{"compound": "alpha-Al2O3", "space_group": "R-3c", "system": "Mo on Al's site, charge +1, spin 1, about C1 symmetry, nucleus: Mo with 6 O at 1.94 to 2.05 Å, part of the defect and with the most spin", "method": "DD-PBE0 on HSE06 geometries", "remark": "transition-metal guests' couplings missed their lab check; the orbital term is left out, and may be large", "A_iso(⁹⁵Mo) [MHz]": 99.3, "anisotropic ⁹⁵Mo hyperfine constant b (A∥ = a + 2b) [MHz]": -13.5}
{"compound": "bixbyite In2O3", "space_group": "Ia-3", "system": "Al on In's site next to Mo on In's site, charge +1, spin 1, on the In site with 6 O at a mean 2.18 Å and the In site with 6 O at a mean 2.19 Å, about C1 symmetry, nucleus: Mo with 6 O at 2.01 to 2.17 Å, part of the defect and with the most spin", "method": "r²SCAN on HSE06 geometries", "remark": "transition-metal guests' couplings missed their lab check; the orbital term is left out, and may be large", "A_iso(⁹⁵Mo) [MHz]": 74.7, "anisotropic ⁹⁵Mo hyperfine constant b (A∥ = a + 2b) [MHz]": -9.21}